Compound  Space group  Theory  Result
KTl(HF2)2  I422, No. 97  r²SCAN  electron density of states mass 1.5 m_e; effective density of conduction states at 300 K 4.7e+19 per cm³; distance to the next conduction band 1.63 eV; hole mass 1.0 m_e; hole density of states mass 1.1 m_e; effective density of valence states at 300 K 2.8e+19 per cm³
Sr2AgZn3  Cm  r²SCAN  field gradient Vzz (Ag) 4.97 ×10²¹ V/m²; field gradient's asymmetry (Ag) 0.09